DFT results

At the r²SCAN level, TiAs2 (P4/nmm, no. 129) shows a ΔHf of -0.63 eV atom⁻¹.
At the HSE06 level, Th2AsON (I-4m2, no. 119) shows a ΔHf of -2.42 eV atom⁻¹.
At the HSE06 level, Li4TeO5 (P-1, no. 2) shows a ΔHf of -1.79 eV atom⁻¹.
At the r²SCAN level, OsBe2 (Fd-3m) shows a ΔHf of -0.29 eV atom⁻¹.
According to r²SCAN, Mn4GeSb3 (P63/mmc, no. 194) has a ΔHf of -0.17 eV atom⁻¹.
According to r²SCAN, CsNaTiO3 (Cmcm, no. 63) has a ΔHf of -2.64 eV atom⁻¹.
According to r²SCAN, Ba2AuGe3 (Fmmm, no. 69) has a ΔHf of -0.73 eV atom⁻¹.
At the r²SCAN level, LaAg3O4 (Pm-3n, no. 223) shows a ΔHf of -1.24 eV atom⁻¹.
At the r²SCAN+rVV10 level, Rb3SbBrCl5 (P1, no. 1) (NSP calculation) shows a ΔHf of -1.76 eV atom⁻¹.
At the PBEsol level, NbFe4Al5 (Amm2, no. 38) shows a ΔHf of -0.32 eV atom⁻¹.
According to r²SCAN+rVV10, NaRuO2 (P-1) (no spin) has a ΔHf of -1.37 eV atom⁻¹.
At the r²SCAN level, ZrBeZn (P63mc, no. 186) shows a ΔHf of -0.26 eV atom⁻¹.